Calculated properties

At the HISS level, a (110)-oriented surface of CoRhHfSc (No. 216) (11.2 Å film) shows a density of electronic states g(E) within roughly 0.2 eV on either side of the Fermi level of 0.386 states/eV per atom, a spin polarization P close to the Fermi level of 16.13 % and a maximum local spin moment of 1.764 Bohr magnetons.

At the r2SCANh level, GaAl6P2As5 (R3m) shows a calculated maximum gap around the Fermi energy of 2.107 eV and a calculated E_LUMO − E_HOMO of 2.107 eV.

According to TM, a zinc atom occupying a nickel lattice site in Al9Ni2Ba (No. 191) (1 in 4) has a density of electronic states g(E) within roughly 0.4 eV on either side of the Fermi level of 0.414 states/eV per atom.

According to DFT-HSE06, a (010)-oriented surface of SnZnBa2 (No. 11) (9.6 Å film) has a conduction band minimum below the vacuum level of 2.28 eV.

According to r2SCAN+rVV10, a neutral ruthenium vacancy in FeRu2Nb (No. 123) (32-atom cell) has a density of electronic states g(E) within roughly 0.4 eV on either side of the Fermi level of 0.536 states/eV per atom, a spin polarization P close to the Fermi level of -21.05 %, a total spin moment per cell of 34.92 Bohr magnetons and a maximum local spin moment of 3.446 Bohr magnetons.

According to r2SCAN+rVV10+SOC, Ta3Hf2 (No. 12) has a density of electronic states g(E) within roughly 0.2 eV on either side of the Fermi level of 1.126 states/eV per atom.

According to DFT-r2SCAN, V4SeS3 (No. 6) has an average volume per atom of 14.1 Å³ per atom.

According to DFT-HSE06, chalcopyrite CuAlS2 (I-42d) has a calculated energy gap of 3.19 eV. In the lab, it shows a band gap of 3.49 eV (chalcopyrite).

At the DFT (LDA) level, the (11-20) surface of CdZn3S2Te2 (P3m1) (6.2 Å film) shows an ionization potential of 5.82 eV.

At the DFT-r2SCAN level, a (101)-oriented surface of La2BaO2 (No. 139) (8.1 Å film) shows a density of electronic states g(E) within roughly 0.2 eV on either side of the Fermi level of 0.884 states/eV per atom.

According to DFT-PBEsol, neutral interstitial calcium in CaTeO4 (No. 88) (24-atom cell, from the pure elements) has a defect formation enthalpy ΔH_f of -2.68 eV.

According to DD-PBE0, AuLi5O4 (No. 12) has a calculated maximum gap around the Fermi energy of 5.014 eV and a calculated E_LUMO − E_HOMO of 5.014 eV.